Calculated properties

When gaseous Si(CF3)F (name: fluoro(trifluoromethyl)silicon) is calculated with binary-encounter-Bethe (BEB) theory on G0W0 levels//ωB97X-D3(BJ) (remark: not checked against measurements), the Maxwellian electron-impact ionization rate coefficient at Te = 2 eV is 9.1e-17 m³/s, the Maxwellian electron-impact ionization rate coefficient at Te = 3 eV is 8.5e-16 m³/s, the Maxwellian electron-impact ionization rate coefficient at Te = 5 eV is 6.8e-15 m³/s and the Maxwellian electron-impact ionization rate coefficient at Te = 10 eV is 4.4e-14 m³/s.
We ran binary-encounter-Bethe (BEB) theory on G0W0 levels//ωB97X-D3(BJ) on gaseous GeH3I (name: iodogermane) (remark: not checked against measurements) and found that its Maxwellian electron-impact ionization rate coefficient at Te = 2 eV is 4.7e-16 m³/s, its Maxwellian electron-impact ionization rate coefficient at Te = 3 eV is 3.5e-15 m³/s, its Maxwellian electron-impact ionization rate coefficient at Te = 5 eV is 2.1e-14 m³/s and its Maxwellian electron-impact ionization rate coefficient at Te = 10 eV is 9.2e-14 m³/s.
When gaseous In(NMe2)3 (name: tris(dimethylamido)indium) is calculated with binary-encounter-Bethe (BEB) theory on G0W0 levels//ωB97X-D3(BJ) (remark: not checked against measurements), the Maxwellian electron-impact ionization rate coefficient at Te = 2 eV is 1.4e-15 m³/s, the Maxwellian electron-impact ionization rate coefficient at Te = 3 eV is 8.6e-15 m³/s, the Maxwellian electron-impact ionization rate coefficient at Te = 5 eV is 4.7e-14 m³/s and the Maxwellian electron-impact ionization rate coefficient at Te = 10 eV is 2.2e-13 m³/s.
We ran binary-encounter-Bethe (BEB) theory on G0W0 levels//ωB97X-D3(BJ) on gaseous TaF3Cl2 (name: dichlorotrifluorotantalum) (remark: not checked against measurements) and found that its Maxwellian electron-impact ionization rate coefficient at Te = 2 eV is 9.3e-17 m³/s, its Maxwellian electron-impact ionization rate coefficient at Te = 3 eV is 1.2e-15 m³/s, its Maxwellian electron-impact ionization rate coefficient at Te = 5 eV is 1.1e-14 m³/s and its Maxwellian electron-impact ionization rate coefficient at Te = 10 eV is 7.2e-14 m³/s.
We ran binary-encounter-Bethe (BEB) theory on Hartree-Fock orbitals with an ωB97M-V threshold on gaseous TiCl3(dmae) (name: trichloro(2-dimethylaminoethoxo)titanium) (remark: not checked against measurements) and found that its Maxwellian electron-impact ionization rate coefficient at Te = 2 eV is 3.5e-16 m³/s, its Maxwellian electron-impact ionization rate coefficient at Te = 3 eV is 3.5e-15 m³/s, its Maxwellian electron-impact ionization rate coefficient at Te = 5 eV is 2.7e-14 m³/s and its Maxwellian electron-impact ionization rate coefficient at Te = 10 eV is 1.6e-13 m³/s.
When gaseous WFCl (name: chlorofluorotungsten) is calculated with binary-encounter-Bethe (BEB) theory on G0W0 levels//ωB97X-D3(BJ) (remark: not checked against measurements; a ground state's spin is unsure), the Maxwellian electron-impact ionization rate coefficient at Te = 2 eV is 5.9e-16 m³/s, the Maxwellian electron-impact ionization rate coefficient at Te = 3 eV is 3.6e-15 m³/s, the Maxwellian electron-impact ionization rate coefficient at Te = 5 eV is 1.8e-14 m³/s and the Maxwellian electron-impact ionization rate coefficient at Te = 10 eV is 8e-14 m³/s.
When gaseous TiF2(NH2) (name: amidodifluorotitanium) is calculated with binary-encounter-Bethe (BEB) theory on Hartree-Fock orbitals with an ωB97M-V threshold (remark: not checked against measurements), the Maxwellian electron-impact ionization rate coefficient at Te = 2 eV is 1.3e-16 m³/s, the Maxwellian electron-impact ionization rate coefficient at Te = 3 eV is 9.8e-16 m³/s and the Maxwellian electron-impact ionization rate coefficient at Te = 5 eV is 6.7e-15 m³/s.
We ran binary-encounter-Bethe (BEB) theory on G0W0 levels//ωB97X-D3(BJ) on gaseous C6F6 (name: hexafluorobenzene) (remark: not checked against measurements) and found that its Maxwellian electron-impact ionization rate coefficient at Te = 2 eV is 1.8e-16 m³/s, its Maxwellian electron-impact ionization rate coefficient at Te = 3 eV is 1.6e-15 m³/s, its Maxwellian electron-impact ionization rate coefficient at Te = 5 eV is 1.2e-14 m³/s and its Maxwellian electron-impact ionization rate coefficient at Te = 10 eV is 7.7e-14 m³/s.
When gaseous IrO (name: iridium monoxide) is calculated with binary-encounter-Bethe (BEB) theory on Hartree-Fock orbitals with an ωB97M-V threshold (remark: not checked against measurements; a ground state's spin is unsure), the Maxwellian electron-impact ionization rate coefficient at Te = 2 eV is 2.8e-16 m³/s and the Maxwellian electron-impact ionization rate coefficient at Te = 3 eV is 2e-15 m³/s.
When gaseous Al(MeCp)Me2 (name: dimethyl(methylcyclopentadienyl)aluminium) is calculated with binary-encounter-Bethe (BEB) theory on G0W0 levels//ωB97X-D3(BJ) (remark: not checked against measurements), the Maxwellian electron-impact ionization rate coefficient at Te = 2 eV is 9.2e-16 m³/s, the Maxwellian electron-impact ionization rate coefficient at Te = 3 eV is 6.4e-15 m³/s, the Maxwellian electron-impact ionization rate coefficient at Te = 5 eV is 3.8e-14 m³/s and the Maxwellian electron-impact ionization rate coefficient at Te = 10 eV is 1.8e-13 m³/s.
When gaseous CF3OCHF2 (name: difluoromethyl trifluoromethyl ether) is calculated with binary-encounter-Bethe (BEB) theory on G0W0 levels//ωB97X-D3(BJ) (remark: not checked against measurements), the Maxwellian electron-impact ionization rate coefficient at Te = 2 eV is 1.8e-17 m³/s, the Maxwellian electron-impact ionization rate coefficient at Te = 3 eV is 3.4e-16 m³/s, the Maxwellian electron-impact ionization rate coefficient at Te = 5 eV is 4.3e-15 m³/s and the Maxwellian electron-impact ionization rate coefficient at Te = 10 eV is 3.8e-14 m³/s.
When gaseous InMe(OiPr) (name: isopropoxo(methyl)indium) is calculated with binary-encounter-Bethe (BEB) theory on G0W0 levels//ωB97X-D3(BJ) (remark: not checked against measurements), the Maxwellian electron-impact ionization rate coefficient at Te = 2 eV is 7.1e-16 m³/s, the Maxwellian electron-impact ionization rate coefficient at Te = 3 eV is 4.7e-15 m³/s, the Maxwellian electron-impact ionization rate coefficient at Te = 5 eV is 2.7e-14 m³/s and the Maxwellian electron-impact ionization rate coefficient at Te = 10 eV is 1.3e-13 m³/s.
We ran binary-encounter-Bethe (BEB) theory on Hartree-Fock orbitals with an ωB97M-V threshold on gaseous BCl2(NiPr2) (name: dichloro(diisopropylamino)borane) (remark: not checked against measurements) and found that its Maxwellian electron-impact ionization rate coefficient at Te = 2 eV is 3.8e-16 m³/s, its Maxwellian electron-impact ionization rate coefficient at Te = 3 eV is 3.5e-15 m³/s, its Maxwellian electron-impact ionization rate coefficient at Te = 5 eV is 2.7e-14 m³/s and its Maxwellian electron-impact ionization rate coefficient at Te = 10 eV is 1.6e-13 m³/s.
When gaseous Mg(OH)(hfac) (name: (hexafluoroacetylacetonato)(hydroxo)magnesium) is calculated with binary-encounter-Bethe (BEB) theory on G0W0 levels//ωB97X-D3(BJ) (remark: not checked against measurements), the Maxwellian electron-impact ionization rate coefficient at Te = 2 eV is 2.2e-16 m³/s, the Maxwellian electron-impact ionization rate coefficient at Te = 3 eV is 2.2e-15 m³/s, the Maxwellian electron-impact ionization rate coefficient at Te = 5 eV is 1.7e-14 m³/s and the Maxwellian electron-impact ionization rate coefficient at Te = 10 eV is 1.1e-13 m³/s.
We ran binary-encounter-Bethe (BEB) theory on G0W0 levels//ωB97X-D3(BJ) on gaseous Si(SiH3)F3 (name: trifluoro(silyl)silane) (remark: not checked against measurements) and found that its Maxwellian electron-impact ionization rate coefficient at Te = 2 eV is 7.3e-17 m³/s, its Maxwellian electron-impact ionization rate coefficient at Te = 3 eV is 9e-16 m³/s, its Maxwellian electron-impact ionization rate coefficient at Te = 5 eV is 8.1e-15 m³/s and its Maxwellian electron-impact ionization rate coefficient at Te = 10 eV is 5.3e-14 m³/s.
When gaseous AlH(NMe2) (name: (dimethylamido)hydridoaluminium) is calculated with binary-encounter-Bethe (BEB) theory on G0W0 levels//ωB97X-D3(BJ) (remark: not checked against measurements), the Maxwellian electron-impact ionization rate coefficient at Te = 2 eV is 7.2e-16 m³/s, the Maxwellian electron-impact ionization rate coefficient at Te = 3 eV is 4.3e-15 m³/s, the Maxwellian electron-impact ionization rate coefficient at Te = 5 eV is 2.2e-14 m³/s and the Maxwellian electron-impact ionization rate coefficient at Te = 10 eV is 1e-13 m³/s.
When gaseous Zr(SH)4 (name: tetrakis(sulfanyl)zirconium) is calculated with binary-encounter-Bethe (BEB) theory on G0W0 levels//ωB97X-D3(BJ) (remark: not checked against measurements), the Maxwellian electron-impact ionization rate coefficient at Te = 2 eV is 8e-16 m³/s, the Maxwellian electron-impact ionization rate coefficient at Te = 3 eV is 6.3e-15 m³/s, the Maxwellian electron-impact ionization rate coefficient at Te = 5 eV is 3.8e-14 m³/s and the Maxwellian electron-impact ionization rate coefficient at Te = 10 eV is 1.8e-13 m³/s.
When gaseous SnMe3(OPh) (name: trimethyl(phenoxo)tin) is calculated with binary-encounter-Bethe (BEB) theory on G0W0 levels//ωB97X-D3(BJ) (remark: not checked against measurements), the Maxwellian electron-impact ionization rate coefficient at Te = 2 eV is 1.1e-15 m³/s, the Maxwellian electron-impact ionization rate coefficient at Te = 3 eV is 7.4e-15 m³/s, the Maxwellian electron-impact ionization rate coefficient at Te = 5 eV is 4.4e-14 m³/s and the Maxwellian electron-impact ionization rate coefficient at Te = 10 eV is 2.1e-13 m³/s.
When gaseous S(OH) (name: hydroxosulfur) is calculated with binary-encounter-Bethe (BEB) theory on G0W0 levels//ωB97X-D3(BJ) (remark: not checked against measurements), the Maxwellian electron-impact ionization rate coefficient at Te = 2 eV is 2e-16 m³/s, the Maxwellian electron-impact ionization rate coefficient at Te = 3 eV is 1.4e-15 m³/s, the Maxwellian electron-impact ionization rate coefficient at Te = 5 eV is 8.5e-15 m³/s and the Maxwellian electron-impact ionization rate coefficient at Te = 10 eV is 4.1e-14 m³/s.
We ran binary-encounter-Bethe (BEB) theory on G0W0 levels//ωB97X-D3(BJ) on gaseous Ir(Me-amd)(cod) (name: (1,5-cyclooctadiene)(N,N'-dimethylacetamidinato)iridium) (remark: not checked against measurements) and found that its Maxwellian electron-impact ionization rate coefficient at Te = 2 eV is 3.2e-15 m³/s, its Maxwellian electron-impact ionization rate coefficient at Te = 3 eV is 1.7e-14 m³/s, its Maxwellian electron-impact ionization rate coefficient at Te = 5 eV is 8.7e-14 m³/s and its Maxwellian electron-impact ionization rate coefficient at Te = 10 eV is 3.8e-13 m³/s.
When gaseous ScH (name: scandium monohydride) is calculated with binary-encounter-Bethe (BEB) theory on G0W0 levels//ωB97X-D3(BJ) (remark: not checked against measurements; a ground state's spin is unsure; spin-contaminated), the Maxwellian electron-impact ionization rate coefficient at Te = 2 eV is 1.7e-15 m³/s, the Maxwellian electron-impact ionization rate coefficient at Te = 3 eV is 6.9e-15 m³/s, the Maxwellian electron-impact ionization rate coefficient at Te = 5 eV is 2.4e-14 m³/s and the Maxwellian electron-impact ionization rate coefficient at Te = 10 eV is 7.4e-14 m³/s.
We ran binary-encounter-Bethe (BEB) theory on G0W0 levels//ωB97X-D3(BJ) on gaseous SeHMe (name: hydrido(methyl)selenium) (remark: not checked against measurements) and found that its Maxwellian electron-impact ionization rate coefficient at Te = 2 eV is 4e-16 m³/s, its Maxwellian electron-impact ionization rate coefficient at Te = 3 eV is 2.7e-15 m³/s, its Maxwellian electron-impact ionization rate coefficient at Te = 5 eV is 1.5e-14 m³/s and its Maxwellian electron-impact ionization rate coefficient at Te = 10 eV is 6.7e-14 m³/s.
When gaseous TaO(NH2) (name: amidooxotantalum) is calculated with binary-encounter-Bethe (BEB) theory on G0W0 levels//ωB97X-D3(BJ) (remark: not checked against measurements; spin-contaminated), the Maxwellian electron-impact ionization rate coefficient at Te = 2 eV is 1e-15 m³/s, the Maxwellian electron-impact ionization rate coefficient at Te = 3 eV is 5.2e-15 m³/s, the Maxwellian electron-impact ionization rate coefficient at Te = 5 eV is 2.3e-14 m³/s and the Maxwellian electron-impact ionization rate coefficient at Te = 10 eV is 8.8e-14 m³/s.
We ran binary-encounter-Bethe (BEB) theory on G0W0 levels//ωB97X-D3(BJ) on gaseous BHI2 (name: diiodoborane) (remark: not checked against measurements) and found that its Maxwellian electron-impact ionization rate coefficient at Te = 2 eV is 6.3e-16 m³/s, its Maxwellian electron-impact ionization rate coefficient at Te = 3 eV is 4.7e-15 m³/s, its Maxwellian electron-impact ionization rate coefficient at Te = 5 eV is 2.7e-14 m³/s and its Maxwellian electron-impact ionization rate coefficient at Te = 10 eV is 1.2e-13 m³/s.